Calculated properties

Calculations on Mg6AuPd (#123) with EAM (force field) yield a bulk modulus of 56 GPa.
With DFT-PBEsol, we obtain for Sr2HfTiO6 (#25) an electron effective mass of 1.49 mₑ.
Calculations on Sn3Si3N8 (#6) (-1.2% biaxial strain parallel to (010)) with DFT-r2SCAN yield an electron effective mass of 0.31 mₑ.
With PBE+D2, we obtain for a 2D sheet of MnTiCl6 (in-plane strain: +1.2%, biaxial) a maximum local spin moment of 4.219 Bohr magnetons.